Within the study of a defect in HSE06 (with r²SCAN's lattice and size correction), Sn-site vanadium in Zn₂SnSiAs₄ (I4̄) is found to have a defect acceptor ionization energy EA − EV calculated with HSE06 of 0.17 eV and a deepest defect level from the nearest band edge (HSE06) of 0.17 eV. Within the study of a defect in HSE06 (with r²SCAN's lattice and size correction), O-site F in SnGe₄O₉ (C2) is found to have a defect acceptor ionization energy EA − EV calculated with HSE06 of 2.79 eV, a deepest defect level from the nearest band edge (HSE06) of 1.96 eV and an EC − ED of the dopant (HSE06) of 1.96 eV.